Computed values

At the HSE06 at r2SCAN's lattice level, a complex of F at the N position and Zn at the Ga position in GaN (Cs-symmetric defect, net charge +1) shows a mean separation of the defect's fluorine atom from 3 neighbouring gallium atoms of 2.142 Å.